Simulation summary

compound, space group, functional, average linear thermal expansivity at T = 300 K from a full QHA calculation with r2SCAN+U [ppm/K], fraction of the positive contribution to thermal expansion canceled by modes with negative Grüneisen parameters at 300 K (r2SCAN+U) [%], "κ_lat/α_linear (300 K, r2SCAN+U) [MW/m]"
TiTaO4, No. 14, r²SCAN+U, 3.8, 11, 2.92